Simulation summary

[ωB97M-V/SMD//B3LYP-D4 with no outer waters] aqueous [ZnF3(H2O)2]⁻, trigonal bipyramidal, singlet: intrinsic atomic orbital (IAO) charge of the Zn atom = 1.59 e, average IAO charge per F ligand = -0.89 e, mean IAO partial charge on the H₂O ligands = 0.04 e, charge of the most positive hydrogen atom in the intrinsic atomic orbital basis = 0.423 e
[harmonic transition-state theory on RPBE//rev-vdW-DF2] the reaction C2H5* → CH3CH* + H* on Ru(10-11): log₁₀ of the forward rate constant kf (s⁻¹) at 200 °C = 11.2, log₁₀ of the forward rate constant kf (s⁻¹) at 300 °C = 11.5, log₁₀ of the forward rate constant kf (s⁻¹) at 400 °C = 11.8, log10 of the reverse rate coefficient in s⁻¹ per surface site at 300 °C, for unit coverages of the reacting species = 6.0
[r2SCAN ΔSCF on r2SCAN+rVV10 geometries] clean TiN(100) surface, Br atom (bonded to Hf, and to Ti of the surface; one of 4 alike) of intact adsorbed HfBr4, at a coverage of 0.86/nm² (remark: not checked against measurements): ΔBE(Br 3d5/2) vs. Br bonded to Hf in HfBr4(g) (adsorbate-free surface work function Φ added) = -3.54 eV, Br 3d5/2 XPS shift due to initial-state effects, relative to Hf-bound Br in HfBr4 vapor, after adding the work function of the surface without adsorbate = -1.49 eV, Br 3d5/2 core-level shift minus its initial-state part, both relative to Br bonded to Hf in gas-phase HfBr4 and with the adsorbate-free surface work function added = -2.05 eV
[transition-state theory on r2SCAN+rVV10] a-SiOCN containing 11 at.% H (Si40O40N18C10H14 cell), reaction Si-N + HCl → Si-Cl + H-N of one molecule with one Si-N bond, single typical bond, r = 1.74 Å, nearest neighbors 3 O + 1 N for the attacked Si and 1 H + 2 Si for the leaving N, θ = 107° and 139° to the bond at that N (remark: not checked against measurements; the glass is a bond-switching model; may be several orders of magnitude too high; the attacked bond doesn't fully break; no tunnelling or back reaction): log₁₀ of the elementary-step rate constant in s⁻¹ once the molecule has reached the bond, at 25 °C = -20.2, log₁₀ of the pseudo-first-order rate constant per bond in s⁻¹, in equilibrium with gas at 1 bar and 25 °C = -20.2
[r2SCAN] H diffusion along the Σ11 (113)[1-10] symmetric tilt grain boundary in fcc Rh (remark: this method missed its lab check): activation energy for migration of interstitial H along [1-10] = 0.26 eV, activation energy for migration of interstitial H along [33-2] = 0.41 eV
[r2SCAN+rVV10] OSG network (SiCOH) of composition Si22C22O33H66 with as many CH3 groups as silicon atoms, one NH3 molecule, at rest in the deepest energy well of a single cell, centered 2.46 Å from the closest atom of the undisturbed matrix, with a closest contact of 2.27 Å between H and O (remark: the glass is a bond-switching model): sum of the net Bader charges of the molecule's atoms = -0.01 e, length of the molecule's longest bond = 1.021 Å, Δr_max of the host atoms = 0.56 Å, strain energy E_strain of the host glass = 0.03 eV
[rev-vdW-DF2] vacancy of B beside a vacancy of N in free-standing monolayer h-BN (remark: not checked against measurements): formation energy when neutral (from α-B and N2 gas) = 11.22 eV, E_f (q = 0, B-rich) = 8.68 eV, E_f (q = 0, N-rich) = 8.68 eV
[r2SCAN with half a core hole] In-Ga-Zn oxide (amorphous, 1:3:2 metal atomic ratio), O atom (neighbours Ga at 1.94 Å (which has 4 O), Ga at 1.94 Å (4 O), Zn at 2.11 Å (4 O), In at 2.24 Å (5 O); 3.72 Å from the defect) at an O vacancy (charge +2; the missing O was bonded to 2 In, 1 Ga and 1 Zn; nearest metals Ga at 2.1 Å, In at 2.3 Å, Zn at 2.5 Å, In at 2.7 Å and Ga at 3.6 Å), spectral broadening 1 eV, measured ZnO peak used as the energy calibration standard (remark: not checked against measurements; a learned potential made the glass; includes a lasting rearrangement of the glass): O K-edge absorption cross section at the 1st of 3 peaks = 1.29 Mb, absolute height of the 2nd of 3 peaks in the oxygen K-edge absorption spectrum = 1.17 Mb, absolute height of the 3rd of 3 oxygen K-edge absorption peaks = 0.52 Mb
[optB88-vdW//rev-vdW-DF2] HF(a) → F(a) + H(a) dissociation step on the Ir(111) facet (remark: the same calculation in rev-vdW-DF2 missed its lab check): forward activation barrier from the adsorbed reactant = 0.53 eV, transition-state energy relative to the gas-phase reactant = 0.34 eV
[PBE0-D3(BJ)//ωB97X-D3(BJ)] reactant complex of the gas-phase oxidative addition Rh(acac)(cod) + HI → RhH(acac)(cod)I, singlet; acac: acetylacetonate, cod: 1,5-cyclooctadiene (remark: not checked against measurements): 298 K enthalpy referenced to the isolated reactants = -46.7 kJ/mol
[r2SCAN+rVV10] a-SiO2 (1 OH per 6 Si, Si36O75H6 supercell), one HCl molecule, at the saddle point of the hop through one cell's limiting aperture, a ring window of 7 Si and 7 O atoms, centered 2 Å from the closest atom of the undeformed glass, nearest contact H–O 1.82 Å (remark: the glass is a bond-switching model; a lower path may be missing): highest harmonic vibrational wavenumber of the guest in the rigid glass = 2600 cm⁻¹, rigid-host harmonic frequency ω of guest mode 2 (in descending order of frequency) = 550 cm⁻¹, 3rd largest harmonic wavenumber of the guest species with the host immobilized = 480 cm⁻¹, 4th highest harmonic frequency from the guest-only partial Hessian = 270 cm⁻¹, 5th highest harmonic frequency from the guest-only partial Hessian = 170 cm⁻¹
[r2SCAN+rVV10] monoclinic (P21/c) HfO2 with La on 6.25% of the cation sites and W on 3.12% of the cation sites, stress-free, one quasi-random Hf29La2WO64 cell: average Bader charge of La = 2.14 e, average Bader charge of Hf = 2.72 e, average Bader charge of W = 3.12 e, average Bader charge of O = -1.35 e
[r2SCAN-D4/SMD//B3LYP-D4] Ge(OH)3-NHGe(OH)3 + OH⁻ reaction in water (Ge–N cleavage, cluster model of an oxidized Ge nitride surface), with 3 extra explicit water molecules and 1 M etchant, via an associative route (remark: this method missed its lab check): ΔG‡ at 25 °C (maximum rise in G from the reactants or any prior minimum) = 17.7 kJ/mol, per-bond log10 TST rate (rate in s⁻¹) for 1 M etchant at T = 25 °C = 9.7
[PBEsol] (Mg, Ti)-codoped w-GaN with Mg on 12.5% and Ti on 12.5% of cation sites, zero pressure, one Ga36Mg6Ti6N48 SQS, single-domain state (remark: the same calculation in r2SCAN+rVV10 missed its lab check): piezoelectric charge constant d33 = 5.4 pm/V, piezoelectric charge constant d31 = -2.4 pm/V, piezoelectric charge constant d15 = -3.0 pm/V, thin-film piezoelectric coefficient d33,f along c, substrate-clamped = 3.75 pm/V
[harmonic transition-state theory on optB88-vdW//rev-vdW-DF2] reaction Nb(CH3)3Cl2* + H* → Nb(CH3)2Cl2* + CH4* on Si-terminated NbSi2(10-12) (remark: the same calculation in rev-vdW-DF2 missed its lab check on barriers; the surface itself rearranges): log10 of the reverse rate coefficient in s⁻¹ per surface site at 300 °C, for unit coverages of the reacting species = -7.5
[r2SCAN + T-matrix and Boltzmann transport] cubic diamond (C), H in an interstitial position, q = -1, without phonon-carrier scattering (remark: this method missed its lab check on dopants that give free carriers): threshold defect concentration (10% decrease in lattice thermal conductivity κ_lat, 300 K) = 5.2e+18 per cm³, threshold defect concentration (50% decrease in lattice thermal conductivity κ_lat, 300 K) = 7.9e+19 per cm³